formula, symmetry, system, functional, remark, result
"indium zinc oxide (amorphous, 1 In per 3 Zn)", -, "O atom (bonded to 2 In and 2 Zn; 2.77 Å from the defect) at an O vacancy (charge +2; the missing O was bonded to 2 In and 2 Zn; nearest metals In at 2.1 Å, Zn at 2.6 Å, Zn at 2.6 Å, In at 2.7 Å and Zn at 3.2 Å)", LAK on r2SCAN geometries, such values missed their lab check; a learned potential made the glass; includes a lasting rearrangement of the glass, ¹⁷O quadrupole coupling C_Q (eQV_zz/h) 3.47 MHz
orthorhombic TiSi₂, "Fddd, #70", N diffusing interstitially, PBEsol on rescaled r2SCAN geometries, not checked against measurements, 3D migration energy barrier Em without zero-point correction 0.89 eV; ZPE-corrected 3D migration barrier (ZPE from r2SCAN) 0.85 eV
solid C12H32N4Si (SMILES CC(C)N[Si](NC(C)C)(NC(C)C)NC(C)C), -, "molecular crystal, space group C2, 1 formula unit per primitive cell", PBE0-D4//rev-vdW-DF2, the same calculation in rev-vdW-DF2 missed its lab check on differences between like compounds; melting and decomposition are ignored, log10(p_vap/Pa) at 25 °C -0.3; log10(p_vap/Pa) at 75 °C 2.4; log10(p_vap/Pa) at 125 °C 4.4; log10(p_vap/Pa) at 175 °C 6.0; temperature for a sublimation pressure of 1 Torr 342 K
beta-Ga₂O₃, -, "Mg diffusing interstitially, path: the lowest for long-range travel along one line, charge +2", GGA-PBEsol, a rival form or path lies close; not checked against measurements, "pressure derivative of the migration barrier, dE_m/dP -2.4 Å^3; dE_m/dε for in-plane biaxial strain, (001) plane (ε > 0 in tension) -9 meV/%; strain sensitivity of the diffusion (migration) barrier, ∂Em/∂ε, uniaxial stress along [100], tension positive -8 meV/%"
gas-phase dissociative electron attachment e⁻ + GaMe2(OH2) → GaMe2⁻ + H2O, -, -, ωB97M-V//ωB97X-D3(BJ), not checked against measurements, thermochemical threshold at 0 K -0.69 eV
the gas-phase dissociative electron attachment e⁻ + GeH2(OMe)2 → GeH2(OMe)⁻ + OCH3, -, -, B2GP-PLYP-D3(BJ)//ωB97X-D3(BJ), not checked against measurements, thermochemical threshold at 0 K 2.19 eV
α-Al₂O₃(0001) surface without adsorbates, -, "gain peak (mostly the antisymmetric C-H stretch of CH3 bonded to Si) in the infrared difference spectrum (after less before, reacting groups only, field normal to the surface, 20 cm-1 line width) of the step SiMe3(NMe2) → SiMe3* + NMe2*, cell area 1.4 nm²", r2SCAN+rVV10, not checked against measurements; the product may have lower forms, "gain in integrated IR intensity per cell, taken as that of one line of matching height 7.4 km/mol"
pair of neutral N and Ca atoms in vacuum, -, "lowest electronic state found, classical scattering, repulsive part of the potential, Ca projectile on a stationary N target, lab-frame energy", scalar-relativistic r2SCAN, not checked against measurements; the basis may hold a barely bound electron too tightly, stopping cross section due to elastic nuclear collisions at 1158 eV 521 eV Å²; stopping cross section due to elastic nuclear collisions at 3861 eV 758 eV Å²; stopping cross section due to elastic nuclear collisions at 11584 eV 897 eV Å²
amorphous-phase LaAlO₃, -, "reaction La-O + NH3 → La-NH2 + H-O of one molecule with one La-O bond, at one 2.45 Å bond picked as typical, with the attacked La bonded to 6 O, and the leaving O to 1 Al and 3 La at angles of 99°, 112° and 121° to the bond, in the product", r2SCAN+rVV10, a learned potential made the glass; other bonds change too; the attacked bond doesn't fully break, net atomic charge on the attacked La (Bader) 2.16 e; atoms-in-molecules (AIM) net charge of the leaving oxygen -1.45 e; Bader charge of the nitrogen from the molecule -1.48 e; AIM charge on the hydrogen atom being transferred 0.61 e
the reaction Ru(acac)2(CO)2(g) + 2 SiH4(g) → Ru(s) + 2 SiH3OC(CH3)(CHC(CH3)(O))(g) + 1/2 C2H4(g) + CO2(g), -, acac: acetylacetonate, ωB97M(2) with measured sublimation enthalpies, the same calculation in ωB97M-V missed its lab check, reaction enthalpy at 298 K -0.65 eV
"amorphous Si2N2O with 1.7 NH2, 3.4 OH and 3.4 NH per nm²", -, "F atom (in C5HF6O2, which has no bond to the surface; bonded to C; one of 6 alike) of reacted hexafluoroacetylacetone (enol) (split into C5HF6O2 (with no bond to the surface) and H (on N)), coverage = 0.85/nm2", PBEsol ΔSCF on r2SCAN+rVV10 geometries, "not checked against measurements; one small patch, and a learned potential made the glass; the surface is metastable, as it has a lower form; other products may be lower", F 1s core-level shift vs. C-bonded F lying 1.34 Å from its non-hydrogen neighbour in gaseous Hhfac -2.12 eV
amorphous In₃GaZn₂O₈ with an amorphous Al₂O₃ overlayer, -, "interstitial H (charge +1; 4.1 Å into the amorphous Al2O3 from the interface; nearest its centre are H at 0.0 Å, O at 1.0 Å and O at 1.5 Å) in a stack", PBEsol on HSE06 geometries, atoms' shifts narrowly missed their lab check; one small model of the interface; includes a wider rearrangement of the stack, "defect-induced O 1s BE shift in the initial-state approximation (one atom, 3.4 Å from the defect center) 0.24 eV; defect-induced O 1s BE shift without final-state effects (one atom 3.5 Å from the defect center, lower signed value of the 2 site types there) 0.17 eV; defect-induced initial-state O 1s binding-energy shift averaged over 2 atoms 3.5 Å from the defect center (higher-valued of 2 site types at that distance) 0.31 eV"
the reaction Si2Cl6* → SiCl2SiCl3* + Cl* on Si-terminated TiSi(210) (axes b < c < a), -, -, RPBE//rev-vdW-DF2, not checked against measurements, reaction energy with each species adsorbed separately -1.58 eV
interstitially incorporated O₂ molecule in amorphous indium-gallium oxide (In:Ga molar ratio of 2:1), -, "charge -1, as a superoxide ion, with O bonded to Ga at 2.10 Å, Ga at 2.19 Å, and O bonded to In at 2.64 Å", r²SCAN, a learned potential made the glass, bond distance R_O–O 1.324 Å; highest harmonic wavenumber of the defect with the host atoms frozen 1164 cm^-1; average net Bader charge on that O -0.41 e
polar orthorhombic (Pca21) Hf₀.₅Zr₀.₅O₂ with Bi on 18.8% of the cation sites and compensating vacancies on 4.69% of the O sites, -, "zero stress, single Hf₁₃Zr₁₃Bi₆O₆₁ SQS, homogeneous polarization switching via Pbcm, O ions crossing the cation planes", r2SCAN+rVV10, not checked against measurements, "energy barrier for polarization reversal 121.1 meV per formula unit; energy offset of the reversed-polarization state from the starting state, without dopant migration 12.1 meV per formula unit; ½ΔP on switching, c-axis component 60.8 μC/cm2"
α-cristobalite SiO2(101) with 4.9 single silanols per nm², -, "Mo atom (in C8H18MoN2; bonded to 2 N, and to O of the surface) of the adsorbed product of the step O-Mo(NtBu)2(NMe2)* + H → O-Mo(NtBu)2* + HNMe2 (earlier: Mo(NtBu)2(NMe2)2 binds at O-H and loses NMe2 as HNMe2), coverage 0.61 per nm²", PBEsol ΔSCF on r2SCAN+rVV10 geometries, "its lab check passed, but had no case like this; its calibration, in a metal, may not carry over; the product may have lower forms; about the mean of a spin-split line; less sure for a transition metal in a compound", "Mo 3d5/2 binding energy (referenced to the vacuum level of the adsorbate-free surface, calibrated to one measured line) 235.41 eV"
gas-phase reaction GaMe2(NEtMe) → GaMe2(NHMe) + C2H4, -, -, ωB97M-V//PBE0-D3(BJ), not checked against measurements, "298 K reaction enthalpy 77.5 kJ/mol; reaction Gibbs energy, ΔrG, at T = 298 K and p = 1 bar 29 kJ/mol; reaction Gibbs energy, ΔrG, at T = 500 K and p = 1 bar -5 kJ/mol; reaction Gibbs energy, ΔrG, at T = 700 K and p = 1 bar -40 kJ/mol"
amorphous HfO2 with 6.7 OH per nm², -, "Br atom (bonded to Hf; accepting an H bond from O; one of 3 alike) of intact adsorbed HfBr4, coverage 0.84 per nm²", PBEsol ΔSCF on r2SCAN+rVV10 geometries, "its lab check passed, but had no case like this; one small patch, and a learned potential made the glass", "Br 3d5/2 binding energy (referenced to the vacuum level of the adsorbate-free surface, calibrated to one measured line) 73.24 eV"
amorphous InGaZnO4 (cooled at 270 K/ps), -, "Zn atom (bonded to 4 O at 1.94 to 2.10 Å), defect-free, quenched sample 3", r2SCAN with semicore states, such values missed their lab check; a learned potential made the glass, ⁶⁷Zn quadrupolar coupling constant C_Q 26.1 MHz
Mo(110) slab with a p(2×1) array of O adatoms in threefold-coordinated hollows (½ monolayer), -, "N atom (bonded to 4 Mo of the surface) of adsorbed atomic N, coverage = 0.89/nm2", RPBE ΔSCF on r2SCAN+rVV10 geometries, not checked against measurements, work-function-corrected N 1s binding energy shift vs. N with 3 bonded H neighbours in NH₃ vapour (Φ of the adsorbate-free surface added) -3.61 eV
SiI₂OH(a) → SiIOH(a) + I(a) on the Si-terminated (112) face of the tetragonal polymorph of WSi₂, -, -, RPBE//rev-vdW-DF2, not checked against measurements, reaction energy with each species adsorbed separately -0.48 eV
gaseous HfOF2, -, name: difluorooxohafnium, r2SCAN-D4//ωB97X-D3(BJ), not checked against measurements, VIE 10.86 eV; first adiabatic ionization energy 10.11 eV; electron affinity (vertical) 1.94 eV; adiabatic electron affinity 1.98 eV; anion VDE 2.11 eV
Si-I, -, "complex of Ga on a lattice site and Ga on a lattice site (Ga_Si–Ga_Si), most stable geometry for each charge state", DD-r2SCAN, -, "lowest eigenvalue of the elastic dipole tensor in charge state -1, with the Fermi level at the VBM (positive for lattice expansion) -0.8 eV; middle eigenvalue of the elastic dipole tensor, charge state -1, EF at the valence band maximum (positive for lattice expansion) 6.4 eV; highest principal component of the elastic dipole tensor, P_max (charge state -1, Fermi level at the valence band maximum, positive for expansion of the host) 6.4 eV"
"indium zinc oxide (amorphous, 2 In per 1 Zn)", -, "Zn atom (neighbours O at 2.04, 2.10, 2.14 and 2.16 Å; H at 1.70 Å; nearest metal Zn at 2.76 Å; 1.7 Å from the defect) at an O vacancy holding one H (charge 0; as H on metal; the missing O was bonded to 2 In and 1 Zn; nearest metals In at 2.0 Å, In at 2.0 Å, Zn at 3.0 Å, Zn at 3.3 Å and In at 3.7 Å)", LAK on r2SCAN geometries, not checked against measurements; a learned potential made the glass; it may ionize in a larger cell; the isotropic part lacks core polarization; this form is never the stable one in HSE06, isotropic part of the ⁶⁷Zn hyperfine interaction 18.4 MHz; principal value of A(⁶⁷Zn) with the smallest magnitude 16.9 MHz; intermediate-magnitude ⁶⁷Zn A-tensor principal component 17.3 MHz; principal ⁶⁷Zn hyperfine coupling constant of largest magnitude 20.9 MHz